Calculated properties

r2SCAN gives barium zirconium fluoride (Ba₃ZrF₁₀) in Cmcm a m_e*[001] of 9.0 m_0, an electron effective mass m_e* along the b direction of 27 m_0 and an electron effective mass along the a axis of 42 m_0.
r²SCAN+rVV10 shifted to the HSE06 gap gives Cs1 Ge1 I4 Rb1 in I4mm a refractive index extrapolated to infinite wavelength of 2.47, a high-frequency dielectric constant of 6.10, a 589 nm refractive index of 2.75, an optical birefringence (λ → ∞) of 0.501, a birefringence at a wavelength of 589 nm of 0.709 and a direct-transition absorption onset at α = 1 × 10⁴ cm⁻¹ of 1.31 eV.